PET-OMAD-S (machine-learned potential) gives AgRh3B4 (Pmm2) ([001] axis strained uniaxially by +1.5%) (remark: doubtful: it relaxed to a cell whose proportions differ from the given one's by over 8%) an E(ε) − E(0) of 1.539 meV/atom and an axial stress under uniaxial loading (tensile positive) of 3.018 GPa.

Stillinger-Weber (force field) gives a nanosheet of WS2 (in-plane εxx = εyy = +1.6%) an E(ε) − E(0) of 6.785 meV/atom and a mean in-plane 2D stress (positive = tensile) of 2.321 N/m.

PBEsol+D3(BJ)-ATM gives WMoS2Se2 (P-6m2) (+1% biaxial strain in the (0001) plane) an E(ε) − E(0) of 3.044 meV/atom and a half-trace of the in-plane stress tensor (compression negative) of 2.716 GPa.

rigid-ion Morse (force field) predicts that Ti2AlCuO6 (R3) (uniaxially strained by -3% along [1-100], zero transverse strain) has an E(ε) − E(0) of 10.27 meV/atom and an axial stress under uniaxial loading (tensile positive) of -12.01 GPa.

PET-OMAD-S+D3(BJ) (machine-learned potential) predicts that Zr2SrBaO6 (P4/mmm) ((001) biaxial strain, ε = +1.5%) has an E(ε) − E(0) of 7.078 meV/atom and a half-trace of the in-plane stress tensor (compression negative) of 5.202 GPa.

DFT (r2SCAN) predicts that SnSSe (Cc) (+0.8% uniaxial strain along [010]) has an E(ε) − E(0) of 0.022 meV/atom and an axial stress under uniaxial loading (tensile positive) of 0.076 GPa.

PET-OMat-S+D3(BJ) (machine-learned potential) predicts that K3TaNb2O9 (Cmmm) (-0.5% uniaxial strain along [010]) has an E(ε) − E(0) of 0.260 meV/atom and an axial stress under uniaxial loading (tensile positive) of -1.289 GPa.

DFT (LDA) gives a nanosheet of Bi2Te2Se (in-plane εxx = εyy = +0.8%) an E(ε) − E(0) of 0.728 meV/atom and a mean in-plane 2D stress (positive = tensile) of 0.633 N/m.